{"formula": "Ca₃SnTe₄", "sg": "P4/mmm", "case": "temperature: 300", "xc": "HSE06", "κL along c at 300 K (HSE06, phonon BTE) [W m⁻¹ K⁻¹]": 1.24}
{"formula": "CuInSeS", "sg": "I2₁2₁2₁", "case": "temperature: 300", "xc": "HSE06", "κL along c at 300 K (HSE06, phonon BTE) [W m⁻¹ K⁻¹]": 5.74}
{"formula": "Y₂O₂Te (yttrium oxytelluride)", "sg": "C2/c", "case": "temperature: 300", "xc": "HSE06", "κL along c at 300 K (HSE06, phonon BTE) [W m⁻¹ K⁻¹]": 6.09}
{"formula": "CuIn₂AsTe₂", "sg": "I-4m2", "case": "temperature: 300", "xc": "HSE06", "κL along c at 300 K (HSE06, phonon BTE) [W m⁻¹ K⁻¹]": 5.91}
{"formula": "Sb₂OSe₂", "sg": "C2/m", "case": "temperature: 300", "xc": "HSE06+D3", "κL along c at 300 K (HSE06, phonon BTE) [W m⁻¹ K⁻¹]": 1.20}
{"formula": "CuGa3As2Te2", "sg": "P-4m2", "case": "temperature: 300", "xc": "HSE06", "κL along c at 300 K (HSE06, phonon BTE) [W m⁻¹ K⁻¹]": 7.25}
{"formula": "ZnTiNb₂O₈", "sg": "C2/c", "case": "temperature: 300, grain: 20", "xc": "HSE06", "κL along c at 300 K (HSE06, phonon BTE) [W m⁻¹ K⁻¹]": 4.63}
{"formula": "MgHg2ZnSe4", "sg": "I-4", "case": "temperature: 300", "xc": "HSE06", "κL along c at 300 K (HSE06, phonon BTE) [W m⁻¹ K⁻¹]": 1.36}